DFT results

compound & system & functional & remark & lattice contribution to the thermal conductivity at room temperature with 1 × 10¹⁷ defects per cm³ [W/m-K] & lattice thermal conductivity at room temperature for a defect concentration of 1 × 10¹⁸ cm⁻³ [W/m-K] & phonon thermal conductivity at room temperature and a defect density of 1 × 10¹⁹ cm⁻³ [W/m-K] & κ$_{latt}$(300 K) at a defect concentration of 1×10²⁰ cm⁻³ [W/m-K] \\
\hline
3C-SiC & H-for-C substitution, neutral charge state, spin S = 1/2, off-site relaxation of hydrogen & r2SCAN + T-matrix and Boltzmann transport & this method missed its lab check; leaves out scattering by the defect's spin or reorientation; may not be converged in the phonon mesh & 502 & 480 & 368 & 189 \\